First-principles data

Compound & Case & Theory & Remark & Result \\
\hline
elimination of one N(CH$_3$)$_2$ ligand from surface-bound Al(N(CH$_3$)$_2$)2(ethylcyclopentadienyl), leaving Al(N(CH$_3$)$_2$)(ethylcyclopentadienyl)* and N(CH$_3$)$_2$* on the Al/Ir-terminated (110) face of IrAl & - & harmonic transition-state theory on rev-vdW-DF2 & this method missed its lab check on barriers; an adsorbate's ring lies on the surface, and has nearly left its metal & log10 of the forward rate constant in s⁻¹ at 200 °C 1.9; log10 of the forward rate constant in s⁻¹ at 300 °C 3.9; log10 of the forward rate constant in s⁻¹ at 400 °C 5.3; log10 of the site-normalized backward rate constant in s⁻¹ at unit coverages, 300 °C 3.0 \\
GaAs & Pt at the Ga position (Pt$_\text{Ga}$), charge 0, spin 3/2, about Td symmetry, nucleus: As with 4 Ga at 2.45 to 2.46 Å, 10.12 Å from the atom with the most spin, mean of 12 alike & DFT-HSE06 & the ground state is unsure; the isotropic part lacks core polarization; in a test radical the isotropic part was over 25% off the all-electron value & isotropic hyperfine coupling to arsenic-75 3.75 MHz; ⁷⁵As anisotropic HFCC (A∥ − A$_{iso}$)/2 0.70 MHz \\